First-principles data

Formula, Space group, Case, Method, Remark, Result
Cs2HgClBr3, Immm, -, BEEF-vdW, doubtful: it includes the strain energy of another functional's geometry, E_form -1.44 eV per atom
ScS, P6_3/mmc, "In substituting for Sc, on 1 of 16 sublattice sites", r2SCAN, -, "lattice parameter a 3.670 angstrom; unit cell dimension c 12.53 angstrom; doped-site bond distance d_avg, averaged over the 6 nearest neighbours 2.790 angstrom; volume change per atom 2.929 %"
Ca2LaCu, P4mm, -, PET-MAD-S 1.6 (machine-learned potential), -, volume per atom 31.8 Å3/atom
BeTlCl3, C2/m, "(110) surface, 13.5 Å film", HSE06, -, mean nearest-neighbour distance 2.235 angstrom; film thickness (nucleus to nucleus) 12.30 angstrom; shortest interatomic distance 1.945 angstrom
RuTlOCl4, -, 2D form, HSE06, -, density of states within about 0.4 eV of the Fermi energy 0.310 states/eV per atom
SrCuSn2, Cmcm, -, PBEsol, -, density of states within about 0.2 eV of the Fermi energy 0.337 states/eV per atom
ordered AlP0.25As0.5Sb0.25 (100) surface, I-42m, 5.7 Å slab, PBEsol+D3(BJ), -, VBM depth below vacuum 5.49 eV
Ni2AuCu8, C2/m, "(001) surface, 5.5 Å film", PBEsol, -, vacuum work function 4.60 eV
TaRh2Al, I4/mmm, -, PBEsol, -, E_form -0.75 eV per atom
SnPtO4, -, "Ge substituting for Sn in a sheet, 16.7% Ge doping", HSEsol, -, calculated max. energy gap near E_F 3.824 eV; calculated energy gap between occupied and unoccupied states 3.824 eV
Hf2Ag5Au3, Amm2, -, HSE06, -, volume per atom 18.4 Å3/atom
ordered Na0.125Li0.875O, Imm2, -, MACE-MPA-0 (machine-learned potential), -, volume per atom 10.7 Å3/atom